{"formula": "K2CdGeO4", "sg": "I-4", "xc": "an optimally tuned hybrid (PBE-based, with a spin-orbit correction)", "calculated lowest direct band gap minus fundamental band gap from the optimally tuned hybrid [eV]": 0.00}
{"formula": "ZnBeS2 (zinc beryllium sulfide)", "sg": "R3m", "xc": "an optimally tuned hybrid (PBE-based, with a spin-orbit correction)", "calculated lowest direct band gap minus fundamental band gap from the optimally tuned hybrid [eV]": 0.71}
{"formula": "CaPtF6 (calcium platinum fluoride)", "sg": "R-3", "case": "permittivity: HSE06", "xc": "an optimally tuned hybrid (PBE-based, from HSE06's permittivity, with a spin-orbit correction)", "calculated lowest direct band gap minus fundamental band gap from the optimally tuned hybrid [eV]": 0.06}
{"formula": "Ba3Sb2O3", "sg": "P6_3mc", "xc": "an optimally tuned hybrid (PBE-based, with a spin-orbit correction)", "calculated lowest direct band gap minus fundamental band gap from the optimally tuned hybrid [eV]": 0.15}